Simulation summary

one Cs atom on a free-standing trigonal-prismatic (1H) TaS2 monolayer missing one S atom from its upper face (deposited from above, final relaxed position) was studied in rev-vdW-DF2, where its q_Bader(Cs) equals 0.88 e, its m_Hirshfeld(Cs) equals 0.00 μB, its total magnetization equals 0 μB, its nearest-neighbor Cs–S distance equals 3.78 Å and its nearest-neighbor Cs–Ta distance equals 4.24 Å.
free-standing monolayer h-BN with a four-atom hole (one N and its three neighbours) whose 6 rim atoms are O-substituted, plus one adsorbed Cs atom (where the atom settles on the sheet) was studied in r²SCAN+rVV10, where its q_Bader(Cs) equals 0.54 e, its m_Hirshfeld(Cs) equals 0.45 μB, its total magnetization equals 1 μB, its nearest-neighbor Cs–O distance equals 3.15 Å and its nearest-neighbor Cs–B distance equals 3.51 Å.
Within r²SCAN+rVV10, one Cs atom on a free-standing trigonal-prismatic (1H) WS2 monolayer missing one S atom from its upper face (adsorption site on approach from below) is found to have a q_Bader(Cs) of 0.91 e, a m_Hirshfeld(Cs) of 0.00 μB, a total magnetization of 1 μB and a nearest-neighbor Cs–S distance of 3.38 Å.
one Cs atom on a free-standing trigonal-prismatic (1H) MoSe2 monolayer missing one Se atom from its upper face (deposited from above, final relaxed position) was studied in r²SCAN+rVV10, where its q_Bader(Cs) equals 0.85 e, its m_Hirshfeld(Cs) equals 0.01 μB, its total magnetization equals 1 μB, its nearest-neighbor Cs–Se distance equals 3.73 Å and its nearest-neighbor Cs–Mo distance equals 4.11 Å.
Within r2SCAN, an extra Cs atom in amorphous Al2O3 (charge +1, mean over cells) (remark: a learned potential made the glass) is found to have a Cs Bader charge, initial configuration of migration of 0.82 e, a N↑ − N↓ in the initial state of migration of 0 μB, a first-neighbor distance of Cs at the starting point of the migration path of 2.69 Å and a strain energy of the amorphous host at the initial state of the hop of 0.83 eV.
Within r2SCAN, an Cs atom dissolved interstitially in amorphous Si3N4 (+1 charge state, average over supercells) (remark: a learned potential made the glass; the guest binds to a flaw of the glass in some cells) is found to have a Cs Bader charge, initial configuration of migration of 0.76 e, a N↑ − N↓ in the initial state of migration of 0 μB, a first-neighbor distance of Cs at the starting point of the migration path of 2.68 Å and a strain energy of the amorphous host at the initial state of the hop of 0.70 eV.